Computed values

formula	space group	case	theory	mean distance to the nearest neighbour [Å]	mean distance from the Ge site to its 6 nearest neighbours [Å]
Ge2Se6Te	#12	cell parameters taken from Sn2TeSe6	r²SCAN+rVV10	2.614	2.620